First-principles data

Compound, Symmetry, System, Functional, Remark, top zone-centre optical mode [cm^-1]
AlCl2I, "C2/m, no. 12", cell parameters taken from GaCl2I, r2SCAN+D3(BJ), without LO-TO splitting, 550
CsCl-type IrAl, -, "under uniaxial strain of -2.25% in the [001] direction, other dimensions fixed", DFT-r2SCAN, without LO-TO splitting, 311
PbGe8Si3, "P3m1, no. 156", under 1 GPa pressure, GFN1-xTB (tight binding), without LO-TO splitting, 383
Ge2S3Te, Pmn21, -, r2SCAN+rVV10, without LO-TO splitting, 413
Cu4SnSiS6, Cm, -1.2% biaxial strain in the (001) plane, DFT-PBEsol, without LO-TO splitting, 522
Al4N3P, "P3m1, no. 156", cell parameters taken from Ga4N3P, MACE-MPA-0 (machine-learned potential), without LO-TO splitting, 709
intermetallic TaRuCoZn, "F-43m, no. 216", -, SevenNet-l3i5 (machine-learned potential), without LO-TO splitting, 188
intermetallic V2Pt, "Fmmm, no. 69", cell parameters taken from V2Ni, DFT-PBEsol, without LO-TO splitting, 376